First-principles data

Calculations on La3C [R-3m] with MACE-MPA-0 (machine-learned potential) yield a shear modulus (VRH average) of 9.94 GPa, an E_Hill of 26.79 GPa, an elastic constant C11 of 64.20 GPa, an elastic constant C12 of 26.83 GPa, an elastic constant C13 of 18.74 GPa and an elastic constant C33 of 30.44 GPa.
With vdW-DF2, we obtain for RhKCs2H6 [Fm-3m] a shear modulus (VRH average) of 14.12 GPa, an E_Hill of 35.79 GPa, an elastic constant C11 of 39.71 GPa, an elastic constant C12 of 18.51 GPa and an elastic constant C44 of 17.12 GPa.
Calculations on GaAl3Mg2O8 [R-3m] with MACE-MPA-0+D3(BJ) (machine-learned potential) yield a shear modulus (VRH average) of 92.57 GPa, an E_Hill of 238.8 GPa, an ω_max(Γ) of the simulation cell of 728.7 cm^-1, a mixing energy relative to MgAl2O4 and MgGa2O4 in the Fd-3m structure of 6.340 meV atom⁻¹, a Poisson's ratio (Hill) of 0.290 and a v_L (polycrystal) of 8.867 km s⁻¹.
Calculations on Zr2HfLuN [P4/mmm] with PET-MAD-S 1.6 (machine-learned potential) yield a shear modulus (VRH average) of 58.31 GPa, an E_Hill of 150.2 GPa, an elastic constant C11 of 164.4 GPa, an elastic constant C12 of 90.15 GPa, an elastic constant C13 of 88.66 GPa and an elastic constant C33 of 200.5 GPa.
Calculations on PdCo2Si2 [P4/mbm] with SevenNet-0 (machine-learned potential) yield a shear modulus (VRH average) of 57.98 GPa, an E_Hill of 158.6 GPa, an elastic constant C11 of 262.4 GPa, an elastic constant C12 of 158.4 GPa, an elastic constant C13 of 166.3 GPa and an elastic constant C33 of 291.9 GPa.
With PET-MAD-S 1.6 (machine-learned potential), we obtain for AgScSSe [R3m] a shear modulus (VRH average) of 20.91 GPa, an E_Hill of 56.67 GPa, an elastic constant C11 of 103.1 GPa, an elastic constant C12 of 42.46 GPa, an elastic constant C13 of 40.39 GPa and an elastic constant C33 of 137.2 GPa.
Calculations on Na4K3RbS4 [I4mm] with MACE-MPA-0 (machine-learned potential) yield a shear modulus (VRH average) of 13.84 GPa, an E_Hill of 35.00 GPa, an ω_max(Γ) of the simulation cell of 226.4 cm^-1, a mixing energy relative to KNaS and RbNaS in the P4/nmm structure of 2.738 meV atom⁻¹, a Poisson's ratio (Hill) of 0.265 and a v_L (polycrystal) of 4.470 km s⁻¹.
With DFT (PBEsol), we obtain for ZnBa2AsP [Ima2] a shear modulus (VRH average) of 21.33 GPa, an E_Hill of 54.99 GPa, an ω_max(Γ) of the simulation cell of 248.6 cm^-1, a mixing energy relative to Ba2ZnAs2 and Ba2ZnP2 in the Ibam structure of 3.161 meV atom⁻¹, a Poisson's ratio (Hill) of 0.289 and a v_L (polycrystal) of 3.722 km s⁻¹.